BiInTi₆ in Pm-3, no. 200, (210) face by r²SCAN → work function Φ 3.89 eV
Rh₂Sc₃Y₂ in C2/m, no. 12, (001) face by GGA-PBEsol → work function Φ 2.91 eV
LaGeBi in Cmcm, no. 63, (131) face by r²SCAN → work function Φ 3.64 eV
Y3Pt4Si4 in Immm, (100) surface by r²SCAN → work function Φ 3.94 eV
Mo3Se4 in R-3, (21-31) surface by RPBE → work function Φ 5.14 eV
TiVSe4 in P2/m, (001) surface by r2SCAN+rVV10 → work function Φ 5.67 eV
Ir₃Th in R-3m, no. 166, (01-15) face by r²SCAN → work function Φ 3.95 eV
Ba₄O₃ in R-3m, no. 166, (01-15) face by r2SCAN+rVV10 → work function Φ 2.62 eV
Sn₂Cu₂Sr in C2/m, no. 12, (310) face by r²SCAN → work function Φ 3.61 eV
CsCl-type AgLi, (110) face by r²SCAN → work function Φ 3.41 eV
Pt8Te in I4/mmm, (112) surface by r²SCAN → work function Φ 4.99 eV
NiLa₃ in Pnma, no. 62, (031) face by r²SCAN → work function Φ 2.98 eV
Heusler GaMnCo₂ in Fm-3m, no. 225, (210) face by r²SCAN → work function Φ 4.31 eV
Co₃Nb₂Ge in P6₃/mmc, no. 194, (11-22) face, non-spin-polarized by GGA-PBEsol → work function Φ 4.52 eV
Zr₅Se in C2/m, no. 12, (201) face by r²SCAN → work function Φ 3.53 eV
RuMn₂V₃ in P4/mmm, no. 123, (116) face by r²SCAN → work function Φ 3.94 eV